According to harmonic transition-state theory on RPBE//rev-vdW-DF2, the loss of one O atom from adsorbed MoOCl4 to the Mo(110) surface, leaving MoCl4* and O*, at a silicon precoverage of 10.7 atoms per nm² (periodic surface cell of 1.12 square nanometres) (remark: may be too fast, as any rise to the separated fragments isn't counted) has a log10 of the reactive sticking probability at 300 °C of 0.0. According to harmonic transition-state theory on optB88-vdW//rev-vdW-DF2, the reaction Ru(PhEt)(chd)* → Ru(cyclo[C(CHCH3)CHCHCHCHCH])(chd)* + H* on Ru(0001) precovered with 5.0 O per nm² (1.59 nm² cell, PhEt: ethylbenzene, chd: 1,3-cyclohexadiene) (remark: the same calculation in rev-vdW-DF2 missed its lab check on clean surfaces' barriers; any barrier to entering the layer is left out; may be too fast, as any rise to the separated fragments isn't counted) has a log₁₀ of the reaction probability per gas-surface collision at 300 °C, without blocking by the layer of 0.0.